crystal & space group & case & theory & c-axis resistivity scaling figure of merit (ρ$_{0λ}$) [10⁻¹⁶ Ω m²] \\
\hline
Ca2Sn2SiP & P4mm & on the lattice of Ca2Sn2AsP & DFT (r2SCAN) & 56.40 \\
LuSc2InN & P4/mmm & - & DFT (r2SCAN) & 21.12 \\
trigonal Ru-Co-Al compound Ru$_{2}$CoAl$_{3}$ & P$\bar{3}$m1 & - & DFT (PBEsol) & 8.145 \\
trigonal barium strontium copper silicide BaSrCu$_{2}$Si$_{2}$ & P$\bar{3}$m1 & keeping the BaCaCu$_{2}$Si$_{2}$ lattice & DFT (r2SCAN) & 53.05 \\
CdLa2N2 & I4/mmm & - & DFT (r2SCAN) & 16.22 \\
tetragonal Ti-Pd compound Ti$_{4}$Pd & I4/mmm & - & DFT (PBEsol) & 14.04 \\
tetragonal yttrium silver phosphide YAg$_{3}$P & P4mm & keeping the YPt$_{3}$P lattice & DFT (r2SCAN) & 19.05 \\
rutile WO$_{2}$ & P4$_{2}$/mnm & - & DFT (r2SCAN) & 13.70 \\
tetragonal Hf$_{2}$ZrC$_{2}$N & I4mm & - & DFT (r2SCAN) & 14.90 \\
hexagonal Ti-Ga compound Ti$_{2}$Ga & P$\bar{6}$2m & - & DFT (r2SCAN) & 19.69 \\
tetragonal Zr-Ru-Pd compound Zr$_{4}$RuPd & P4/mmm & - & DFT (r2SCAN) & 18.28 \\
tetragonal zirconium nickel silicide ZrNiSi & I4/mmm & - & DFT (r2SCAN) & 8.686 \\